* AlN, O replacing N next to Zr replacing Al, charge +1, spin 1/2, about Cs symmetry, nucleus: Al with 4 N at 1.88 to 1.90 Å, 3.28 Å from the atom with the most spin, mean of 2 alike: DD-PBE0 on HSE06 geometries (remark: the isotropic part lacks core polarization) ²⁷Al Fermi contact coupling A$_{iso}$ 3.87 MHz, ²⁷Al anisotropic hyperfine constant b (A∥ = a + 2b) 0.76 MHz
* θ-Al2O3 (space group C2/m), Hf on Al's site next to Si on Al's site, charge +1, spin 1/2, on the Al site with 4 O at a mean 1.77 Å and the Al site with 6 O at a mean 1.93 Å, about Cs symmetry, nucleus: Al with 6 O at 1.84 to 2.01 Å, 4.38 Å from the atom with the most spin: r2SCAN on HSE06 geometries (remark: this charge is never the stable one; the isotropic part lacks core polarization) ²⁷Al Fermi contact coupling A$_{iso}$ 35.7 MHz, ²⁷Al anisotropic hyperfine constant b (A∥ = a + 2b) 1.52 MHz